DFT results

formula	space group	system	method	elastic constant C33 [GPa]	elastic constant C44 [GPa]	Poisson's ratio (Hill average)	longitudinal speed of sound in a polycrystal [km/s]	transverse speed of sound in a polycrystal [km/s]	elastic Debye temperature [K]
RbPbBi	#186	lattice parameters set to RbSnBi values	r²SCAN	30.39	13.03	0.281	2.369	1.307	125.6